DFT results

MoSi2 in I4/mmm, Si vacancy by RPBE + dilute-defect thermodynamics with r²SCAN vibrations (remark: the same calculation in r2SCAN missed its lab check on diffusion in compounds; may not be converged with the cell's size) => log10 of the equilibrium concentration per lattice site at 400 °C (stoichiometric crystal) -14.9, log10 of the equilibrium concentration per lattice site at 400 °C (0.2 at.% excess Mo) -5.1, log10 of the equilibrium concentration per lattice site at 400 °C (0.2 at.% excess Si) -21.2